CaIrAl₄Si₂ (calcium iridium aluminum silicide) (space group P4/mmm), substitutional In on the Si site, 1/8 substitution; HSE06; density of electronic states g(E) within roughly 0.4 eV on either side of the Fermi level: 0.187 states/eV per atom
Tl₂CuNiF₆ (thallium copper nickel fluoride) (space group P4/mmm); r²SCAN (remark: not the ground state); density of electronic states g(E) within roughly 0.4 eV on either side of the Fermi level: 0.168 states/eV per atom; spin polarization near the Fermi level: -94.06 %; maximum local spin moment: 1.782 Bohr magnetons
Zr₃Ti₄As₄ (zirconium titanium arsenide) (space group Immm), substitutional Ge on the As site (8-fold site), 8.33% Ge substitution; optB88-vdW; density of electronic states g(E) within roughly 0.4 eV on either side of the Fermi level: 0.743 states/eV per atom
W₂Ti₃V₃Si₈ (tungsten titanium vanadium silicide) (space group Pmm2); OFR2; density of electronic states g(E) within roughly 0.4 eV on either side of the Fermi level: 0.569 states/eV per atom
Ti-Nb-W-Co compound TiNb₅W₂Co₄ (space group I4/mmm); PBEsol; density of electronic states g(E) within roughly 0.4 eV on either side of the Fermi level: 1.109 states/eV per atom; spin polarization near the Fermi level: 1.06 %; maximum local spin moment: 0.334 Bohr magnetons; formation energy referenced to the P4/mmm phases of Ti₃WCo₂ and Nb₃WCo₂: -12.30 meV atom⁻¹
Ir-Zn-Ga compound Ir₂ZnGa (space group Fm3̄m), neutral Ga vacancy, calculated in a cell of 32 atoms; PBEsol (remark: doubtful); density of electronic states g(E) within roughly 0.4 eV on either side of the Fermi level: 0.483 states/eV per atom
ZrWCoSi₂ (zirconium tungsten cobalt silicide) (space group I4̄m2), substitutional Nb on the W site, 1/5 substitution; HSE06; density of electronic states g(E) within roughly 0.4 eV on either side of the Fermi level: 0.381 states/eV per atom; spin polarization near the Fermi level: 5.46 %; net spin magnetic moment per cell: 12.15 Bohr magnetons; maximum local spin moment: 1.907 Bohr magnetons
Ti₈GaC₄ (titanium gallium carbide) (space group I4/m); LDA; density of electronic states g(E) within roughly 0.4 eV on either side of the Fermi level: 0.622 states/eV per atom
MgZn₅B₂N₆ (space group I4/mmm); HSE06; density of electronic states g(E) within roughly 0.4 eV on either side of the Fermi level: 0.017 states/eV per atom
Nb₄AgSnC₂ (niobium silver tin carbide) (space group P6̄m2), neutral antisite Ag on the Sn sublattice, calculated in a cell of 32 atoms; PBEsol; density of electronic states g(E) within roughly 0.4 eV on either side of the Fermi level: 0.497 states/eV per atom
La-Ru-Ir-Pt compound La₈RuIrPt₂ (space group P2/m), neutral antisite Ru on the Pt sublattice, calculated in a cell of 24 atoms; PBEsol; density of electronic states g(E) within roughly 0.4 eV on either side of the Fermi level: 0.946 states/eV per atom
Au-Cu-Ag-Sn compound Au₆CuAgSn₆ (space group R3); r2SCAN+SOC; density of electronic states g(E) within roughly 0.4 eV on either side of the Fermi level: 0.336 states/eV per atom; formation energy referenced to the R3̄ phases of Au₃AgSn₃ and Au₃CuSn₃: 1.043 meV atom⁻¹